Calculated properties

compound  system  method  remark  result
Br-adsorbed Si(111) (θ = 5.2 Br/nm², clean starting surface: 2×2 with adatoms and rest atoms)  reaction HBr(g) → Br(surface) + 1/2 H2(g), in-plane supercell area: 1.53 nm2  rev-vdW-DF2//r2SCAN+rVV10  r2SCAN+rVV10 missed its lab check on metals; a rebuilt layer, which a real surface needn't reach  cumulative average reaction energy up to this coverage, starting from zero -1.75 eV
niobium (110) surface, bare before adsorption, with 13.0 × 10¹⁴ Br atoms/cm² adsorbed  reaction 1/2 Br2(g) → Br(surface), in-plane supercell area: 0.92 nm2  RPBE//r2SCAN+rVV10  r2SCAN+rVV10 missed its lab check; a rebuilt layer, which a real surface needn't reach  cumulative average reaction energy up to this coverage, starting from zero -1.69 eV; ΔE_r averaged over the coverage interval starting at 9.8 nm⁻² and ending at this coverage -0.94 eV